cubic CaKNbO₆Zr (#216) | PBE0@PBE | computed direct band gap 5.007 eV
cubic HfO₄Si (#216) | HSE06@PBE | computed direct band gap 6.411 eV
3R-MoS₂ (#160), external pressure of 2 GPa | LDA (VWN) | computed direct band gap 1.828 eV
tetragonal Al₂LaO₆Y (#121), external pressure of 4.5 GPa | HSE06@PBE | computed direct band gap 5.469 eV
cubic Be₃Se₄Zn (#215) | HSE06+D3(BJ) | computed direct band gap 3.622 eV
rhombohedral CdO₆Sn₂Zn (#146) | HSE06 hybrid DFT | computed direct band gap 3.043 eV
trigonal AlAs₂Ga₂Sb (#156) | HSE06 hybrid DFT | computed direct band gap 0.691 eV
tetragonal CdS₂Zn (#115) | GGA-PBEsol | computed direct band gap 1.375 eV
tetragonal CdO₂Zn (#115) | HSE06 hybrid DFT | computed direct band gap 1.446 eV
hexagonal I₂PPbY (#187) | DFT-LDA | computed direct band gap 0.755 eV
rhombohedral K₂NbO₆Ta (#160) | HSE06@PBE | computed direct band gap 3.853 eV
cubic CaNa₃Se₄Y (#215) | DFT-LDA | computed direct band gap 2.432 eV
trigonal Al₂Ga₃In₃P₈ (#156) | HSE06@PBE | computed direct band gap 1.542 eV
rhombohedral O₆Pb₂TiZr (#160) | GGA-PBE | computed direct band gap 2.826 eV
monoclinic S₅Se₃W₄ (#6), ordered, space group Pm, 18% unlike pairs | optB88-vdW | computed direct band gap 1.285 eV
tetragonal C₅N₈Si (#82) | GGA-PBEsol | computed direct band gap 3.126 eV
monoclinic In₂O₇Si₂ (#12) | GGA-PBEsol | computed direct band gap 2.640 eV
Ge3Si3N8 (P-6), +1% biaxial strain in the (0001) plane | GLLB-SC | computed direct band gap 4.848 eV
hexagonal SiSn (#186), under uniaxial strain of +1% in the [11̄00] direction | B3PW91 | computed direct band gap 1.092 eV
monoclinic Mg₃N₈W₂Zn₃ (#6) | HSE06@PBE | computed direct band gap 4.537 eV
rhombohedral HLiO (#160), under uniaxial strain of -4.5% in the [0001] direction | HSE03 | computed direct band gap 6.530 eV
orthorhombic AsGaInP (#24) | HSE06@PBE | computed direct band gap 1.129 eV
hexagonal La₂O₃, -1% isotropic strain within the (0001) plane | HSE06@PBE | computed direct band gap 5.817 eV [observed: La2O3 (C-form, Ia-3): optical gap = 5.6 eV (film, onset of strong absorption, UV absorption edge)]
zinc-blende AlP (F-43m) | HSE06 hybrid DFT | computed direct band gap 4.043 eV [observed: smallest direct gap = 3.55 eV (300 K)]